With r2SCAN, we obtain for NbV3Pd8 (C2/m) a bulk modulus of 212 GPa.

Calculations on Li4Cu (I4/mmm) with r2SCAN yield a density of states within about 0.2 eV of the Fermi level of 0.384 states/eV per atom.

Calculations on CaMnSi2O6 (R-3) (uniaxially strained by -2% along [11-20]) with HSE06 yield a calculated band gap of 3.3 eV.

With PBEsol, we obtain for CsKHgF6 (P3m1) (at the lattice parameters of CsRbHgF6) a lowest optical phonon at the zone centre (negative if imaginary) of -36.14 cm⁻¹.

Calculations on monocalcium aluminate (CaAl2O4) (Fd-3m) with r2SCAN yield a lowest optical phonon at the zone centre (negative if imaginary) of 230.9 cm⁻¹, a mean electronic relative permittivity of 3.143, a long-wavelength refractive index (mean over directions) of 1.773 and a birefringence (extraordinary less ordinary index) of 0.000. Experiment gives CaAl2O4 (P21/c) a refractive index of 1.643 (at 589 nm) and a size of the birefringence of 0.02 (single crystal, at 589 nm).

With r2SCAN, we obtain for RaS (P63/mmc) a lattice constant a of 4.539 Å, a lattice constant c of 7.990 Å, a density of 6.013 g/cm³, a mean distance to the nearest neighbour of 3.295 Å and a mean distance from S to its 6 nearest neighbours of 3.295 Å. As measured, RaS (Fm-3m) has a density of 6.03 g/cm³.

With LDA, we obtain for aluminum vanadate (AlVO4) (Cmcm) a calculated band gap of 3.1 eV.

Calculations on zinc telluride (ZnTe) (-1.5% (001) biaxial strain, out-of-plane dimension fixed) with r2SCAN yield a mean distance to the nearest neighbour of 2.621 Å, a shortest distance from Zn to its first shell of neighbours of 2.621 Å and a longest distance from Zn to its first shell of neighbours of 2.621 Å.